Simulation summary

PBEsol gives an isolated Au adatom at the B-type step (triangular microfacet) on Ru(0001) a distance to the nearest Ru atom (at the step's foot) of 2.68 Å, a Bader charge (at the step's foot) of -0.33 e and a magnitude of its Hirshfeld spin moment (at the step's foot) of 0.00 μB.

r2SCAN+rVV10 predicts that a surface Hf atom (bonded to 6 O, and to Br of the adsorbate; 1.6 Å below the adsorbate-free surface's top heavy atom; one of 3 alike) beside reacted SiBr4 (split into Br3Si (on Hf and O) and Br (on Hf)) on hydroxylated (-111) surface of monoclinic HfO2 with 2.3 terminal and 2.3 bridging OH groups per nm² (adsorbed at an areal density of 0.76/nm²) (remark: other products may be lower) has a shortest bond length Hf-O of 1.98 Å, a longest bond length Hf-O of 2.37 Å and a bond length Hf-Br (to the adsorbate) of 2.86 Å.

RPBE ΔSCF on r2SCAN+rVV10 geometries predicts that an O atom (in C5MoO5; bonded to C, and to Ni of the surface; one of 2 alike) of reacted Mo(CO)6 (split into C5MoO5 (on Ni) and CO (on Ni)) on bare Ni(111) surface (adsorbed at an areal density of 1.20/nm²) (remark: its lab check passed, but had no case like this; other products may be lower) has a core-level O 1s binding energy (from the Fermi level, calibrated to one measured line) of 530.93 eV.

ωB97X-D3(BJ) predicts that the gas-phase protonolysis TS for WBr2F3 + HF → WBrF4 + HBr (doublet PES) has a magnitude of the imaginary frequency of 672 cm-1, a total Hirshfeld charge on the first reactant's atoms of 0.05 e and a net spin population on the first reactant's atoms of 0.96.

r2SCAN+rVV10 with PBEsol's Born charges and ε∞ gives anatase TiO2 with 3 B for Ti and 1 interstitial B in 16 formula units (lowest arrangement found, stress-free, space group P1, the ideal anatase cell's axes a ≤ b, single domain at 0 K and fixed strain) (remark: this method missed its lab check) a mean static permittivity of 27.4, a static permittivity along a of 33.8, a static permittivity along b of 27.3 and a static permittivity along c of 21.0.

HSE06 at r2SCAN's lattice gives F on O's site next to Si on Ge's site in α-quartz GeO2 in P3121 (charge +1, C1 symmetry, local vibrational mode: the 3rd highest of 9) (remark: its lab check passed, but had no case like this; may lie within the host's longitudinal optical band) a harmonic wavenumber of 1048 cm-1.

r²SCAN predicts that manganese at the strontium position in tausonite (O3SrTi) has a unpaired electrons (charge +2) of 3, a unpaired electrons (charge +1) of 4, a unpaired electrons (charge 0) of 5, a local moment on the Mn atom (charge +2, in its PAW sphere) of 2.89 μB, a local moment on the Mn atom (charge +1, in its PAW sphere) of 3.71 μB and a local moment on the Mn atom (charge 0, in its PAW sphere) of 4.51 μB.

G0W0@ωB97X-D3(BJ)//ωB97X-D3(BJ) gives gaseous (CF3)2CHOH (name: hexafluoroisopropanol) a binding energy of occupied level 7 (counted from the highest, with levels of like energy grouped) of 16.5 eV, a binding energy of occupied level 8 (counted from the highest, with levels of like energy grouped) of 16.8 eV, a binding energy of occupied level 9 (counted from the highest, with levels of like energy grouped) of 17.2 eV, a binding energy of occupied level 10 (counted from the highest, with levels of like energy grouped) of 17.4 eV and a binding energy of occupied level 11 (counted from the highest, with levels of like energy grouped) of 17.9 eV.

PBEsol predicts that the band of the In-C stretch of CH3 bonded to In (one mode per cell) at the reacting site after the step InMe3 → InMe2* + Me* on pristine Mo(110) (1.1 nm² per periodic cell) (remark: such values missed their lab check in r2SCAN+rVV10; the product may have lower forms) has a harmonic wavenumber of 485 cm-1.

PBE0-D3(BJ)//ωB97X-D3(BJ) gives the gas-phase dissociative ionization e⁻ + P(NEt2)2(OH) → P(NEt2)(OH)⁺ + NEt2 + 2 e⁻ (remark: not checked against measurements) a thermochemical threshold energy at 0 K of 8.72 eV.

LAK on r2SCAN geometries gives an O atom (bonded to 2 In and 1 Ga; 2.33 Å from the defect) at interstitial H (charge +1; as a hydroxyl; nearest metals Zn at 2.6 Å, Ga at 2.8 Å, In at 2.8 Å, In at 2.8 Å and Ga at 2.9 Å) in amorphous indium gallium zinc oxide with an atomic ratio of In:Ga:Zn = 2:1:3 (remark: such values missed their lab check; a learned potential made the glass; includes a lasting rearrangement of the glass) a quadrupole coupling C_Q of ¹⁷O of 4.24 MHz.

r2SCAN ΔSCF gives the nearest metal to an H on metal at an O vacancy holding one H (charge -1; with two electrons trapped on metals) in amorphous InGaZnO4 (cooled at 270 K/ps) (remark: not checked against measurements; a learned potential made the glass; most sites may ionize in a larger cell; most sites include a lasting rearrangement of the glass; most sites are probably less stable than at charge +1) a scatter (1σ) of the core-level Zn 2p binding-energy shift (over 9 sites where that is Zn) of 0.20 eV.